orthorhombic Na₂Ga₂GeSe₆ in No. 43, neutral Se-on-Ge antisite, 44-atom cell / HSE06 / calculated maximum gap around the Fermi energy 2.098 eV / calculated highest occupied to lowest unoccupied eigenvalue gap 2.098 eV
Cr4Co3IrC2 in Cm / SevenNet-l3i5 (machine-learned potential) / isotropic aggregate VS 2.636 km s⁻¹ / Debye temperature from elastic wave velocities 403.2 K